second transition state for NH3-assisted hydrolysis of the Si–N bond in the silicon nitride cluster model Si(OH)3-N(SiH3)2 in aqueous solution, 3 further explicit waters, etchant at 1 mol/L, associative path; at this point: Si-N breaks and H transfer
functional: B3LYP-D4/C-PCM
silicon–nitrogen separation along the bond to the leaving group: 1.973 Å
imaginary frequency (absolute value): 1165 cm⁻¹

second reaction intermediate for cleavage of the Si–N bond in Si(NHSiH3)3-NH2 (silicon nitride cluster model) by NH2O⁻ in aqueous solution, 3 further explicit waters, etchant at 1 mol/L, associative path; at this point: adduct
functional: B3LYP-D4/C-PCM
silicon–nitrogen separation along the bond to the leaving group: 2.059 Å
internuclear separation R(Si–O) of the new bond: 1.704 Å
∠(new bond, bond to LG): 82 deg